Simulation summary

Compound	Symmetry	Case	Theory	Remark	Result
Mg2AuAg	Fm-3m	(110) surface, 18.5 Å film	SevenNet-l3i5 (machine-learned potential)	-	surface energy 0.66 J/m2
Mg3ZnO4	C2/c, no. 15	neutral v_{O} (next to 4 Mg and 2 Zn), 32-atom supercell	DSH	-	calculated widest gap near the Fermi level 4.601 eV; calculated gap between filled and empty levels 4.601 eV
Sr8TeSe3H8	C2/m, no. 12	-	BEEF-vdW	-	mean electron mass 0.45 m_e
anticotunnite Mg2Si	-	Pb_{Mg} (12-fold site), site fraction 1/16	rev-vdW-DF2	-	density of states within about 0.4 eV of the Fermi level 0.246 states/eV per atom
SrCaPd2O6	Amm2	-	SG4	-	calculated band gap 0.59 eV
CdI2-type SnSe2	-	Ge_{Se}, site fraction 1/18	LAK	doubtful: it includes the strain energy of another functional's geometry	substitution energy 3.18 eV
CaCu2AlS4	I-42m, no. 121	neutral v_{Al}, 32-atom supercell	HSE	-	density of states within about 0.4 eV of the Fermi level 0.355 states/eV per atom
Y2PdGa	Fm-3m	(110) surface, 7.4 Å film	r²SCAN	-	mean distance to the nearest neighbour 2.966 Å; distance between the film's outermost nuclei 5.414 Å; shortest distance between two atoms 2.783 Å